{"compound": "amorphous SiO2 with 2.1 OSiMe3 and 2.1 OH per nm²", "system": "band of the O-H stretch of weakly hydrogen-bonded OH bonded to Si (2 modes per cell), 1.5 nm² cell", "method": "PBEsol", "remark": "not checked against measurements; one small patch, and a learned potential made the glass; rough, from few k-points", "absolute IR intensity A per cell (E ∥ surface, both directions summed) [km/mol]": 940}
{"compound": "low-density a-InGaZnO4 (ρ = 5.53 g/cm³)", "system": "Ga atom (bonded to 5 O at 1.83 to 2.11 Å), quenched structure 2, no defects", "method": "r2SCAN", "remark": "such values missed their lab check; a learned potential made the glass", "C_Q(⁷¹Ga) [MHz]": 21.2, "EFG asymmetry parameter η": 0.65}
{"compound": "elementary step *NH → *H + *N on Ru(10-11)", "method": "harmonic transition-state theory on rev-vdW-DF2", "remark": "this method missed its lab check on barriers", "log10 k_fwd (s⁻¹) at 200 °C": 1.7, "log10 k_fwd (s⁻¹) at 300 °C": 3.8, "log10 k_fwd (s⁻¹) at 400 °C": 5.2, "lg(k_rev/s⁻¹) at 300 °C, site-normalised, unit coverages": 2.1}
{"compound": "monoclinic hafnium oxide", "system": "hafnium-site ruthenium, M_tot = 0 μ_B at q = -2, M_tot = 1 μ_B at q = -3", "method": "HISS", "remark": "one charge is never the lowest (negative U)", "generalized coordinate change ΔQ, charge states -2/-3 [amu^½ Å]": 12.66, "largest single-atom relaxation between charge states -2 and -3 [Å]": 1.17}